Computed values

| crystal | symmetry | system | method | remark | result |
|---|---|---|---|---|---|
| Sb2AsS2 | C2/m | interstitial H | a hydrogen-like model (on r²SCAN+rVV10's band mass) | a hydrogen-like estimate | distance of the deepest charge transition level from the closer band edge 0.00 eV; donor depth below Ec 0.00 eV |
| Ag2CdSnSe2S2 | C2, monoclinic | H(i) defect | a hydrogen-like model (on r²SCAN+rVV10's band mass) | a hydrogen-like estimate | distance of the deepest charge transition level from the closer band edge 0.01 eV; donor depth below Ec 0.01 eV |
| ZnTe | P6422, hexagonal | Li(Zn) defect | a hydrogen-like model (on r²SCAN+rVV10's band mass) | a hydrogen-like estimate | distance of the deepest charge transition level from the closer band edge 0.02 eV; acceptor level above the VBM 0.02 eV |
| SrICl | Pnma, orthorhombic | H(i) defect | r²SCAN+rVV10, against HSE06's band edges | - | distance of the deepest charge transition level from the closer band edge 2.17 eV; donor depth below Ec 2.17 eV; acceptor level above the VBM 2.62 eV; E_f(H_i⁺, EF = E_VBM) 0.25 eV |
| Cu2HgGeSeS3 | Cm, monoclinic | Mo(Cu) defect | r²SCAN, against HSE06's band edges | - | distance of the deepest charge transition level from the closer band edge 0.21 eV; peak emission energy Eem of the defect 0.62 eV; classical capture barrier 0.83 eV |
| Ag2HgGeTeSe3 | Cm | interstitial H | a hydrogen-like model (on r²SCAN+rVV10's band mass) | a hydrogen-like estimate | distance of the deepest charge transition level from the closer band edge 0.01 eV; donor depth below Ec 0.01 eV |
| ordered CdTe0.2Se0.8 | P3m1, trigonal | H(i) defect | a hydrogen-like model (on r²SCAN+rVV10's band mass) | a hydrogen-like estimate | distance of the deepest charge transition level from the closer band edge 0.02 eV; donor depth below Ec 0.02 eV |
| Pb4Zr3TiO12 | I4mm | interstitial Tl | r²SCAN, against HSE06's band edges | - | distance of the deepest charge transition level from the closer band edge 1.55 eV |
| wurtzite InAs | P63mc, hexagonal | Mg(In) defect | a hydrogen-like model (on r²SCAN's band mass) | a hydrogen-like estimate | distance of the deepest charge transition level from the closer band edge 0.04 eV; ionisation energy of the Mg acceptor (EA − E_VBM) 0.04 eV |
| Hg3SeS2 | Cc | interstitial H | a hydrogen-like model (on r²SCAN+rVV10's band mass) | a hydrogen-like estimate | distance of the deepest charge transition level from the closer band edge 0.00 eV; donor depth below Ec 0.00 eV |
| BiAsTe3 | P21/m | N on Te's site | a hydrogen-like model (on r²SCAN+rVV10's band mass) | a hydrogen-like estimate | distance of the deepest charge transition level from the closer band edge 0.00 eV; ionisation energy of the N acceptor (EA − E_VBM) 0.00 eV |
| Ag2HgSnTeS3 | Cm, monoclinic | H(i) defect | a hydrogen-like model (on r²SCAN+rVV10's band mass) | a hydrogen-like estimate | distance of the deepest charge transition level from the closer band edge 0.01 eV; donor depth below Ec 0.01 eV |
| cubic pyrochlore Ca2Ta2O7 | - | Al(i) defect | r²SCAN, against HSE06's band edges | - | distance of the deepest charge transition level from the closer band edge 0.71 eV |
| TaON | C2/m | interstitial Cd | r²SCAN, against HSE06's band edges | - | distance of the deepest charge transition level from the closer band edge 0.51 eV |
| Ba3Al2N4 | Pnna, orthorhombic | H(i) defect | r²SCAN+rVV10, against HSE06's band edges | - | distance of the deepest charge transition level from the closer band edge 0.72 eV; donor depth below Ec 0.72 eV; acceptor level above the VBM 1.92 eV; E_f(H_i⁺, EF = E_VBM) -0.78 eV |
| Na3Ca3AlP4 | P63mc, hexagonal | Si(P) defect | r²SCAN, against HSE06's band edges | - | distance of the deepest charge transition level from the closer band edge 0.83 eV; dopant acceptor ionization energy EA − EV 0.83 eV |
| cadmoselite (CdSe) | - | Fe(i) defect | r²SCAN, against HSE06's band edges | - | distance of the deepest charge transition level from the closer band edge 0.46 eV |
| ordered Mg0.25Hg0.5Cd0.25S | I-42m, tetragonal | H(i) defect | a hydrogen-like model (on r²SCAN+rVV10's band mass) | a hydrogen-like estimate | distance of the deepest charge transition level from the closer band edge 0.01 eV; donor depth below Ec 0.01 eV |
| ordered In0.875Al0.125As | F-43m, cubic | H(i) defect | r²SCAN+rVV10, against HSE06's band edges | - | distance of the deepest charge transition level from the closer band edge 0.02 eV; donor depth below Ec 0.02 eV; acceptor level above the VBM 0.68 eV; E_f(H_i⁺, EF = E_VBM) 1.29 eV |
| AgIn2AsS2 | I-4m2, tetragonal | H(i) defect | a hydrogen-like model (on r²SCAN+rVV10's band mass) | a hydrogen-like estimate | distance of the deepest charge transition level from the closer band edge 0.01 eV; donor depth below Ec 0.01 eV |
| Ba2Y2O5 | C2/m, monoclinic | Mg(i) defect | a hydrogen-like model (on r²SCAN's band mass) | a hydrogen-like estimate | distance of the deepest charge transition level from the closer band edge 0.14 eV |
| α-As2Te3 | C2/m, monoclinic | Ga(i) defect | r²SCAN+rVV10, against HSE06's band edges | - | distance of the deepest charge transition level from the closer band edge 0.29 eV |
| Al2BiP | I-42d, tetragonal | Mg(i) defect | r²SCAN+rVV10, against HSE06's band edges | - | distance of the deepest charge transition level from the closer band edge 0.14 eV |
| ordered Cd0.2Zn0.8Se0.8S0.2 | Imm2, orthorhombic | As(Se) defect | r²SCAN, against HSE06's band edges | - | distance of the deepest charge transition level from the closer band edge 0.69 eV; dopant acceptor ionization energy EA − EV 0.69 eV |